Crystal  Space group  Case  Method  Electron affinity (EA) [eV]
K3LiP2O7  C2221  (001) surface, ending in half a plane of K over O, from the bulk band edges  HSE06  -0.92
C₈H₉CoNO₆(110) surface  P1̄, triclinic  H (out of HON) termination above 2 H (out of 3 H), H (out of 3 H), ON (out of HON) and 2 H, from the bulk band edges  HSE06  2.15
Pb₇SnTe₈(110) surface  Fm3̄m, cubic  a half layer of Pb₄Te₄ termination above Pb₃SnTe₄, from the bulk band edges  r²SCAN+rVV10  3.74
Y₂Si₄CN₆(010) surface  P2₁/c, monoclinic  Si termination above 2 N, from the bulk band edges  r2SCAN  0.64
Ca₃Fe₂O₅Cl₂(105) surface  I4/mmm, tetragonal  a half layer of Ca termination above O, from the bulk band edges  HSE06  1.66
Ag₂Ga₂Te₃Se(111̄) surface  C2, monoclinic  Te termination above AgGa, from the bulk band edges  HSE06  4.28
scandium sesquitelluride (Sc₂Te₃)  C2/m, monoclinic  (101̄) slab, Sc₂Te₃ termination above Sc₂Te₃, from the bulk band edges  r²SCAN+rVV10  4.67
YScO3  Ibca  (011) surface, ending in Y2Sc2O6 over O, from the bulk band edges  r2SCAN  0.68